Computed values

low-cristobalite SiO2(101) (single-silanol coverage: 4.9 nm⁻²), band of the bend of OH bonded to Si (mixed with the Si-O stretch of OH bonded to Hf and Si; motion of the slab's own bonds; one mode per cell) at the reacting site after the step O-Hf(OMe)3* + H2S → O-Hf(OMe)2(SH)* + MeOH (earlier: Hf(OMe)4 monomer binds at O-H and loses OMe as MeOH), A_cell = 1.6 nm²; rev-vdW-DF2 (remark: such values missed their lab check in r2SCAN+rVV10; the product may have lower forms; less sure, as it couples to atoms that were held); harmonic wavenumber 828 cm-1
bare Mo(110), band of the rock of CH3 bonded to three Mo (the higher in wavenumber of 2 such; one mode per cell) at the reacting site after the step AlMe2(OiPr) → AlMe(OiPr)* + Me*, 1.1 nm² cell; rev-vdW-DF2 (remark: such values missed their lab check in r2SCAN+rVV10; the product may have lower forms); harmonic wavenumber 583 cm-1
amorphous Si3N4 surface carrying 4.3 × 10¹⁴ NH2/cm² and 4.3 × 10¹⁴ NH/cm², band of the N-H stretch of NH bonded to two Si (one mode per cell) at the reacting site before the step N-H* + SiMe3(NMe2) → N-SiMe3* + HNMe2, A_cell = 1.2 nm²; rev-vdW-DF2 (remark: such values missed their lab check in r2SCAN+rVV10; one small patch, and a learned potential made the glass); harmonic wavenumber 3448 cm-1
clean Ru(0001), band of the antisymmetric C-H stretch of CH3 bonded to three Ru (2 modes per cell) at the reacting site before the step Me* → CH2* + H* (earlier: Me is adsorbed alone), A_cell = 1.0 nm²; rev-vdW-DF2 (remark: such values missed their lab check in r2SCAN+rVV10); harmonic wavenumber (intensity-weighted mean) 2754 cm-1